Computed values

Au2CuTa3Zn6 (space group Cmmm, No. 65) by r2SCAN => bulk modulus B0 152 GPa
Al3Ga3P2Sb4 (space group Cm, No. 8) by PET-OMAD-S (machine-learned potential) => bulk modulus B0 57 GPa
Ag2Br3Cs (space group Cmcm, No. 63) by SevenNet-0 (machine-learned potential) => bulk modulus B0 9 GPa
LaPbBi2 (space group P4/mmm) by LDA => bulk modulus B0 61 GPa
Mo8Ni2Ta (space group C2/m, No. 12) by EAM (force field) => bulk modulus B0 202 GPa
rock-salt HfN (space group Fm-3m) by PBEsol => bulk modulus B0 294 GPa [experiment: bulk modulus 306 GPa (rock salt, from single-crystal elastic constants)]
RbKZnTe (space group F-43m) by HSE06 => bulk modulus B0 14 GPa
Cr5Mn3 (space group Im-3m, No. 229) by PET-OMat-S (machine-learned potential) => bulk modulus B0 191 GPa